Calculated properties

Task: estimate the r2SCAN result for La4TeSe2S5 (P1).
Answer: ⟨d$_{NN}$⟩ for Te 3.119 Å